Calculated properties

Formula  Case  Functional  Remark  BE(Ru 3d5/2) relative to the Fermi edge with single-line experimental calibration [eV]  Ru 3d5/2 chemical shift referenced to the substrate's own Ru 3d5/2 line [eV]
uncovered (0001) face of ruthenium  surface Ru atom (bonded to 9 Ru, and to Cl of the adsorbate; level with the adsorbate-free surface's top heavy atom; one of 2 alike) beside intact adsorbed PCl3, θ = 0.99 nm⁻²  PBEsol ΔSCF on r2SCAN+rVV10 geometries  its lab check passed, but had no case like this; at best metastable, as a reacted form is lower  279.77  -0.22